Task: estimate the harmonic transition-state theory on RPBE//rev-vdW-DF2 result for the dissociation of adsorbed SiH2I2 into adsorbed SiHI2 and H on PF3-precovered Co/Si-terminated CoSi(100) (4.3 PF3/nm²) (1.17 nm² cell) (remark: the reactant is unbound in this method, so this means little).
Answer: lg(k_fwd/s⁻¹) at 200 °C 1.1, lg(k_fwd/s⁻¹) at 300 °C 3.1 and lg(k_fwd/s⁻¹) at 400 °C 4.5

Q: What does harmonic transition-state theory on RPBE//rev-vdW-DF2 give for HCOOH* dissociation into CHOH* + O* on the Ir(111) surface at an acac coverage of 3.1 nm⁻² (1.61 nm² cell, acac: acetylacetonate) (remark: the layer rearranges into a lower form than its reference; the layer has a lower arrangement that the search missed; counts from the reactant's rearranged layer; the top may be too high, as its layer is in a higher form than the reactant's; the search may have missed a lower arrangement of the layer)?
A: The lg(k_fwd/s⁻¹) at 200 °C is -21.7, the lg(k_fwd/s⁻¹) at 300 °C is -16.1, the lg(k_fwd/s⁻¹) at 400 °C is -12.2 and the log10 of the site-normalized backward rate constant in s⁻¹ at unit coverages, 300 °C is 5.9.

Q: What does harmonic transition-state theory on RPBE//rev-vdW-DF2 give for SiF2* → SiF* + F* on Pt(111)?
A: The lg(k_fwd/s⁻¹) at 200 °C is -5.7, the lg(k_fwd/s⁻¹) at 300 °C is -2.5, the lg(k_fwd/s⁻¹) at 400 °C is -0.3, the log10 of the site-normalized backward rate constant in s⁻¹ at unit coverages, 300 °C is 12.2 and the log10 γ at 300 °C, γ = reaction probability per gas-surface collision is 0.0.

Task: estimate the harmonic transition-state theory on rev-vdW-DF2 result for the reaction MoI4* → MoI3* + I* on Si-terminated Mo3Si(110) precovered with 14.8 H per nm² (1.35 nm² cell) (remark: this method missed its lab check on clean surfaces' barriers; the layer rearranges into a higher form than its reference, and a lower one may exist; an adsorbed state may be short-lived; may be too fast, as any rise to the separated fragments isn't counted).
Answer: lg(k_fwd/s⁻¹) at 200 °C 6.4, lg(k_fwd/s⁻¹) at 300 °C 7.5 and lg(k_fwd/s⁻¹) at 400 °C 8.3

Q: What does harmonic transition-state theory on rev-vdW-DF2 give for the reaction Mo((CH3)3CN)2(N(CH3)2)2* → Mo((CH3)3CN)2(CH3NCH2)(N(CH3)2)* + H* on Si-terminated Mo5Si3(110) (remark: this method missed its lab check on barriers)?
A: The lg(k_fwd/s⁻¹) at 200 °C is 2.1, the lg(k_fwd/s⁻¹) at 300 °C is 3.6, the lg(k_fwd/s⁻¹) at 400 °C is 4.6, the log10 of the site-normalized backward rate constant in s⁻¹ at unit coverages, 300 °C is 3.3 and the log10 γ at 300 °C, γ = reaction probability per gas-surface collision is -0.4.

Task: estimate the harmonic transition-state theory on rev-vdW-DF2 result for the reaction SiH3CH3* → SiH2CH3* + H* on Si-terminated tetragonal MoSi2(112) precovered with 16.9 Si per nm² (1.24 nm² cell) (remark: this method missed its lab check on clean surfaces' barriers; the surface itself rearranges; the layer rearranges into a lower form than its reference; the layer has a lower arrangement that the search missed; counts from the reactant's rearranged layer).
Answer: lg(k_fwd/s⁻¹) at 200 °C 8.8, lg(k_fwd/s⁻¹) at 300 °C 9.3 and lg(k_fwd/s⁻¹) at 400 °C 9.7

Task: estimate the harmonic transition-state theory on RPBE//rev-vdW-DF2 result for the reaction cyclo[C(CH3)N(CH3)SiHN(CH3)]* → SiHN(C(CH3)(NCH3))(CH3)* on Ni/Si-terminated NiSi(010) (axes b < a < c).
Answer: lg(k_fwd/s⁻¹) at 200 °C 13.0, lg(k_fwd/s⁻¹) at 300 °C 13.1, lg(k_fwd/s⁻¹) at 400 °C 13.1 and log10 of the reverse rate coefficient in s⁻¹ at 300 °C 11.7

Q: What does harmonic transition-state theory on rev-vdW-DF2 give for dissociation of H from adsorbed BH2OC(CH3)(CHC(CH3)(O)), leaving BHOC(CH3)(CHC(CH3)(O))* with H* also adsorbed, at Ru(10-15) (remark: this method missed its lab check on barriers; a lower, chelated state may have been missed)?
A: The lg(k_fwd/s⁻¹) at 200 °C is 12.9, the lg(k_fwd/s⁻¹) at 300 °C is 13.0 and the lg(k_fwd/s⁻¹) at 400 °C is 13.1.

Q: What does harmonic transition-state theory on rev-vdW-DF2 give for the reaction chd* → cyclo[CH2CHCHCHCHCH]* + H* on Mo(110) precovered with 1.8 CH2CHCHCH2 per nm² (1.12 nm² cell, chd: 1,3-cyclohexadiene) (remark: this method missed its lab check on clean surfaces' barriers; the layer has a lower arrangement that the search missed; may be too fast, as any rise to the separated fragments isn't counted)?
A: The lg(k_fwd/s⁻¹) at 200 °C is 12.1, the lg(k_fwd/s⁻¹) at 300 °C is 12.3 and the lg(k_fwd/s⁻¹) at 400 °C is 12.4.

Task: estimate the harmonic transition-state theory on RPBE//rev-vdW-DF2 result for the reaction SiH2I2* → SiHI2* + H* on Si-terminated IrSi(011) (axes b < a < c) precovered with 5.1 F per nm² (1.57 nm² cell) (remark: it may split as it lands; the saddle is mainly another motion than the bond's breaking; the reactant is unbound in this method, so this means little).
Answer: lg(k_fwd/s⁻¹) at 200 °C 12.4, lg(k_fwd/s⁻¹) at 300 °C 12.4 and lg(k_fwd/s⁻¹) at 400 °C 12.3

Q: What does harmonic transition-state theory on RPBE//rev-vdW-DF2 give for the elementary step CH3CCH* → CH3CC* + H* on the Al/Cu-terminated η2-CuAl(001) surface, with cell axes ordered b < c < a?
A: The lg(k_fwd/s⁻¹) at 200 °C is -5.1, the lg(k_fwd/s⁻¹) at 300 °C is -1.9, the lg(k_fwd/s⁻¹) at 400 °C is 0.3, the log10 of the site-normalized backward rate constant in s⁻¹ at unit coverages, 300 °C is 2.9 and the log10 γ at 300 °C, γ = reaction probability per gas-surface collision is -7.6.

Task: estimate the harmonic transition-state theory on r2SCAN+rVV10//rev-vdW-DF2 result for the reaction Al(C2H5)2(Cp)* → Al(C2H5)2* + (Cp)* on Al/Rh-terminated RhAl(110) (remark: the same calculation in rev-vdW-DF2 missed its lab check on barriers; an adsorbate's ring lies on the surface, and has nearly left its metal).
Answer: lg(k_fwd/s⁻¹) at 200 °C 6.8, lg(k_fwd/s⁻¹) at 300 °C 8.1 and lg(k_fwd/s⁻¹) at 400 °C 9.1

Task: estimate the harmonic transition-state theory on rev-vdW-DF2 result for the Al(C2H5)3 + RuF5 → Al(C2H5)3F + RuF4 reaction with all species adsorbed on Al/Ru-terminated RuAl(110) (remark: this method missed its lab check on barriers; further bonds break past the saddle).
Answer: log10 of the forward rate constant in s⁻¹ at 200 °C, per site at unit coverages 7.1, log10 of the forward rate constant in s⁻¹ at 300 °C, per site at unit coverages 7.9 and log10 of the forward rate constant in s⁻¹ at 400 °C, per site at unit coverages 8.5

Q: What does harmonic transition-state theory on rev-vdW-DF2 give for the CHCHCHCHCH* + O* → CHCHCCHCH* + OH* step on the (100) surface of Rh (remark: this method missed its lab check on barriers)?
A: The log10 of the forward rate constant in s⁻¹ at 200 °C, per site at unit coverages is 0.6, the log10 of the forward rate constant in s⁻¹ at 300 °C, per site at unit coverages is 2.8, the log10 of the forward rate constant in s⁻¹ at 400 °C, per site at unit coverages is 4.4 and the log10 of the site-normalized backward rate constant in s⁻¹ at unit coverages, 300 °C is -0.7.

Task: estimate the harmonic transition-state theory on r2SCAN+rVV10//rev-vdW-DF2 result for the reaction SiH2I2* → SiH2I* + I* on Si-terminated NiSi2(111) precovered with 15.6 Si per nm² (1.15 nm² cell) (remark: the same calculation in rev-vdW-DF2 missed its lab check on clean surfaces' barriers).
Answer: lg(k_fwd/s⁻¹) at 200 °C 8.2, lg(k_fwd/s⁻¹) at 300 °C 9.0, lg(k_fwd/s⁻¹) at 400 °C 9.5 and log10 γ at 300 °C, γ = reaction probability per gas-surface collision -3.7

Task: estimate the harmonic transition-state theory on RPBE//rev-vdW-DF2 result for the reaction CoCp(CO)2* → Co(CO)2* + (Cp)* on Si-terminated CoSi2(111) precovered with 2.0 (Cp) per nm² (1.49 nm² cell) (remark: the layer rearranges into a higher form than its reference, and a lower one may exist; the search may have missed a lower arrangement of the layer; DFT didn't follow the whole path; may be too fast, as any rise to the separated fragments isn't counted; the reactant is unbound in this method, so this means little).
Answer: lg(k_fwd/s⁻¹) at 200 °C 2.2, lg(k_fwd/s⁻¹) at 300 °C 4.3 and lg(k_fwd/s⁻¹) at 400 °C 5.7

Task: estimate the harmonic transition-state theory on r2SCAN+rVV10//rev-vdW-DF2 result for the reaction NbF5* + Si* → NbF4* + SiF* on Si-terminated NbSi2(10-12) precovered with 13.7 Si per nm² (1.53 nm² cell) (remark: the same calculation in rev-vdW-DF2 missed its lab check on clean surfaces' barriers; a ligand has nearly left the adsorbed molecule; the surface itself rearranges; the layer has a lower arrangement that the search missed; may be too fast, as any rise to the separated fragments isn't counted).
Answer: log10 of the forward rate constant in s⁻¹ at 200 °C, per site at unit coverages 4.7, log10 of the forward rate constant in s⁻¹ at 300 °C, per site at unit coverages 6.1 and log10 of the forward rate constant in s⁻¹ at 400 °C, per site at unit coverages 7.2

Task: estimate the harmonic transition-state theory on r2SCAN+rVV10//rev-vdW-DF2 result for the reaction Hf(NH3)F4* → Hf(NH3)F3* + F* on Hf/N-terminated HfN(100) (remark: the same calculation in rev-vdW-DF2 missed its lab check on barriers).
Answer: lg(k_fwd/s⁻¹) at 200 °C -1.6, lg(k_fwd/s⁻¹) at 300 °C 0.6, lg(k_fwd/s⁻¹) at 400 °C 2.2 and log10 of the site-normalized backward rate constant in s⁻¹ at unit coverages, 300 °C 5.6

Task: estimate the harmonic transition-state theory on RPBE//rev-vdW-DF2 result for the reaction Al(CH3)3* → Al(CH3)2* + CH3* on Al-terminated Al3Ti(110) precovered with 6.4 I per nm² (1.4 nm² cell) (remark: the layer has a lower arrangement that the search missed; the layer rearranges into a higher form than its reference, and a lower one may exist; the reactant is unbound in this method, so this means little).
Answer: lg(k_fwd/s⁻¹) at 200 °C -4.1, lg(k_fwd/s⁻¹) at 300 °C -1.5 and lg(k_fwd/s⁻¹) at 400 °C 0.3

Task: estimate the harmonic transition-state theory on RPBE//rev-vdW-DF2 result for the reaction Ta((CH3)3CN)(HN(CH3)2)(N(CH3)2)2(NH)* → Ta((CH3)3CN)(N(CH3)2)2(NH)* + HN(CH3)2* on N-terminated ε-TaN(10-11) (remark: only an estimate, as no saddle converged).
Answer: lg(k_fwd/s⁻¹) at 200 °C 8.0, lg(k_fwd/s⁻¹) at 300 °C 8.9, lg(k_fwd/s⁻¹) at 400 °C 9.5 and log10 of the site-normalized backward rate constant in s⁻¹ at unit coverages, 300 °C -11.3

Q: What does harmonic transition-state theory on optB88-vdW//rev-vdW-DF2 give for F atom transfer from adsorbed AlF3 to the Al-terminated Ni2Al3(10-11) surface, leaving AlF2* (remark: the same calculation in rev-vdW-DF2 missed its lab check on barriers)?
A: The lg(k_fwd/s⁻¹) at 200 °C is 4.8, the lg(k_fwd/s⁻¹) at 300 °C is 6.3, the lg(k_fwd/s⁻¹) at 400 °C is 7.3, the log10 of the site-normalized backward rate constant in s⁻¹ at unit coverages, 300 °C is 9.1 and the log10 γ at 300 °C, γ = reaction probability per gas-surface collision is 0.0.

Task: estimate the harmonic transition-state theory on rev-vdW-DF2 result for the reaction AlH(iPr-amd)* → AlH* + iPr-amd* on Al/Cu-terminated θ-CuAl2(101) (iPr-amd: N,N'-diisopropylacetamidinate) (remark: this method missed its lab check on barriers).
Answer: lg(k_fwd/s⁻¹) at 200 °C 3.2, lg(k_fwd/s⁻¹) at 300 °C 4.7, lg(k_fwd/s⁻¹) at 400 °C 5.7 and log10 of the site-normalized backward rate constant in s⁻¹ at unit coverages, 300 °C 8.0

Task: estimate the harmonic transition-state theory on optB88-vdW//rev-vdW-DF2 result for the reaction SiCH3* → CH3* + Si* on Si-terminated HfSi(210) (axes b < c < a) (remark: the same calculation in rev-vdW-DF2 missed its lab check on barriers).
Answer: lg(k_fwd/s⁻¹) at 200 °C 5.5, lg(k_fwd/s⁻¹) at 300 °C 6.7, lg(k_fwd/s⁻¹) at 400 °C 7.5 and log10 of the site-normalized backward rate constant in s⁻¹ at unit coverages, 300 °C 9.6

Task: estimate the harmonic transition-state theory on rev-vdW-DF2 result for SiF3N(CH3)2* → N(CH3)2* + SiF3* on the Si/Ti-terminated C54-TiSi2(131) surface, indexed with a < b < c (remark: this method missed its lab check on barriers; DFT didn't follow the whole path).
Answer: lg(k_fwd/s⁻¹) at 200 °C 9.8, lg(k_fwd/s⁻¹) at 300 °C 10.3, lg(k_fwd/s⁻¹) at 400 °C 10.5, log10 of the site-normalized backward rate constant in s⁻¹ at unit coverages, 300 °C 1.8 and log10 γ at 300 °C, γ = reaction probability per gas-surface collision 0.0

Q: What does harmonic transition-state theory on optB88-vdW//rev-vdW-DF2 give for the reaction Pt(MeCp)(CH2)(CH3)2* → Pt(MeCp)(CH3)2* + CH2* on Si-terminated PtSi(011) (axes b < a < c) (remark: the same calculation in rev-vdW-DF2 missed its lab check on barriers)?
A: The lg(k_fwd/s⁻¹) at 200 °C is 7.0, the lg(k_fwd/s⁻¹) at 300 °C is 8.1, the lg(k_fwd/s⁻¹) at 400 °C is 8.8 and the log10 of the site-normalized backward rate constant in s⁻¹ at unit coverages, 300 °C is 6.3.

Q: What does harmonic transition-state theory on r2SCAN+rVV10//rev-vdW-DF2 give for the reaction H2* → 2 H* on Si-terminated tetragonal WSi2(112) precovered with 12.1 Si per nm² (1.24 nm² cell) (remark: the same calculation in rev-vdW-DF2 missed its lab check on clean surfaces' barriers; the surface itself rearranges)?
A: The lg(k_fwd/s⁻¹) at 200 °C is 0.3, the lg(k_fwd/s⁻¹) at 300 °C is 2.0, the lg(k_fwd/s⁻¹) at 400 °C is 3.1, the log10 of the site-normalized backward rate constant in s⁻¹ at unit coverages, 300 °C is -1.6 and the log10 γ at 300 °C, γ = reaction probability per gas-surface collision is -9.6.

Q: What does harmonic transition-state theory on r2SCAN+rVV10//rev-vdW-DF2 give for ZrCpCl3* + AlCl3* → ZrCpCl2* + AlCl4* on Al-terminated D0_23-ZrAl3(110) (remark: the same calculation in rev-vdW-DF2 missed its lab check on barriers; further bonds break past the saddle)?
A: The log10 of the forward rate constant in s⁻¹ at 200 °C, per site at unit coverages is 6.4, the log10 of the forward rate constant in s⁻¹ at 300 °C, per site at unit coverages is 7.4, the log10 of the forward rate constant in s⁻¹ at 400 °C, per site at unit coverages is 8.1 and the log10 of the site-normalized backward rate constant in s⁻¹ at unit coverages, 300 °C is 6.9.

Q: What does harmonic transition-state theory on r2SCAN+rVV10//rev-vdW-DF2 give for the reaction NiCp2* + O* → Ni(Cp)* + cyclo[CH(O)CHCHCHCH]* on Ni(111) (remark: the same calculation in rev-vdW-DF2 missed its lab check on barriers; the program warned about an electronic state; the path may rise further; a lower path, on which other bonds change too, may exist; only an estimate, as no saddle converged)?
A: The log10 of the forward rate constant in s⁻¹ at 200 °C, per site at unit coverages is 9.2, the log10 of the forward rate constant in s⁻¹ at 300 °C, per site at unit coverages is 9.7, the log10 of the forward rate constant in s⁻¹ at 400 °C, per site at unit coverages is 10.1 and the log10 of the site-normalized backward rate constant in s⁻¹ at unit coverages, 300 °C is 4.9.

Task: estimate the harmonic transition-state theory on r2SCAN+rVV10//rev-vdW-DF2 result for the reaction Al(CH3)2Cl* → Al(CH3)Cl* + CH3* on Al/Sc-terminated Al3Sc(111) precovered with 2.5 Me-amd per nm² (2.03 nm² cell, Me-amd: N,N'-dimethylacetamidinate) (remark: the same calculation in rev-vdW-DF2 missed its lab check on clean surfaces' barriers; the layer rearranges into a higher form than its reference, and a lower one may exist; may be too fast, as any rise to the separated fragments isn't counted).
Answer: lg(k_fwd/s⁻¹) at 200 °C 4.9, lg(k_fwd/s⁻¹) at 300 °C 6.2, lg(k_fwd/s⁻¹) at 400 °C 7.1 and log10(reaction probability per collision from the gas) at 300 °C, site blocking by the layer ignored -0.7

Q: What does harmonic transition-state theory on r2SCAN+rVV10//rev-vdW-DF2 give for the reaction Ni(CH2CHCH2)(Cp)* → Ni(CH2CHCH)(Cp)* + H* on Al/Ni-terminated NiAl(110) precovered with 5.3 CH3 per nm² (0.94 nm² cell) (remark: the same calculation in rev-vdW-DF2 missed its lab check on clean surfaces' barriers; may be too fast, as any rise to the separated fragments isn't counted)?
A: The lg(k_fwd/s⁻¹) at 200 °C is 2.1, the lg(k_fwd/s⁻¹) at 300 °C is 3.9, the lg(k_fwd/s⁻¹) at 400 °C is 5.2 and the log10(reaction probability per collision from the gas) at 300 °C, site blocking by the layer ignored is -7.1.

Q: What does harmonic transition-state theory on rev-vdW-DF2 give for TaI5(ads) → TaI4(ads) + I(ads) on TaSi2(10-12) (Si termination, Cl precoverage 7.9 nm⁻²) (1.53 nm² cell) (remark: this method missed its lab check on clean surfaces' barriers; the surface itself rearranges; the layer rearranges into a lower form than its reference; an adsorbed state may be short-lived; counts from the reactant's rearranged layer; the top may be too high, as its layer is in a higher form than the reactant's; may include a further rebuilding of the surface; only an estimate, as no saddle converged; may be too fast, as any rise to the separated fragments isn't counted)?
A: The lg(k_fwd/s⁻¹) at 200 °C is 3.7, the lg(k_fwd/s⁻¹) at 300 °C is 5.3 and the lg(k_fwd/s⁻¹) at 400 °C is 6.3.